crystal; system; method; remark; result
low-density amorphous InGaZnO₄ (4.75 g/cm³); "Ga atom (with a share of the trapped electrons; neighbours O at 1.87, 1.89 and 1.94 Å; nearest metal In at 2.95 Å; 1.7 Å from the defect) at an O vacancy (charge 0; the missing O was bonded to 1 In, 1 Ga and 1 Zn; nearest metals In at 1.7 Å, Ga at 1.7 Å, Zn at 2.4 Å, Ga at 3.0 Å and Zn at 3.7 Å)"; LAK ΔSCF on r2SCAN geometries; "not checked against measurements; a learned potential made the glass"; core-level Ga 2p binding-energy shift (relative to its element's mean in the defect-free film) -0.14 eV
zinc-blende gallium arsenide; gallium self-interstitial (Gaᵢ), charge +1, atom: Ga with 4 Ga at 2.64 Å and 6 As at 2.88 Å, part of the defect; PBEsol ΔSCF on r2SCAN geometries; "such values missed their lab check, which had only other elements; one k-point can split like atoms by about 0.3 eV"; core-level Ga 2p binding-energy shift (relative to the perfect crystal) 0.08 eV
am-Ga₂O₃; "Ga atom (neighbours O at 1.83, 1.86, 1.88 and 1.95 Å; nearest metal Ga at 3.00 Å; 1.92 Å from the defect) at an O vacancy (charge +2; the missing O was bonded to 4 Ga; nearest metals Ga at 1.9 Å, Ga at 2.1 Å, Ga at 2.4 Å, Ga at 2.6 Å and Ga at 3.1 Å)"; r2SCAN ΔSCF; "not checked against measurements; a learned potential made the glass; without the cell's charged background, about 0.2 eV higher per unit of positive charge"; core-level Ga 2p binding-energy shift (relative to its element's mean in the defect-free film) 0.41 eV
amorphous In-Ga oxide (In:Ga = 1:2); "Ga atom (neighbours O at 1.87, 1.97, 2.03 and 2.10 Å; H at 1.55 Å; nearest metal Ga at 2.78 Å; 1.55 Å from the defect) at interstitial H (charge -1; as H on metal; nearest metals Ga at 1.5 Å, Ga at 2.2 Å, Ga at 2.8 Å, Ga at 3.1 Å and Ga at 3.7 Å)"; r2SCAN ΔSCF; "not checked against measurements; a learned potential made the glass; usually not the lowest form at this charge; includes a lasting rearrangement of the glass; without the cell's charged background, about 0.2 eV higher per unit of positive charge"; core-level Ga 2p binding-energy shift (relative to its element's mean in the defect-free film) -0.53 eV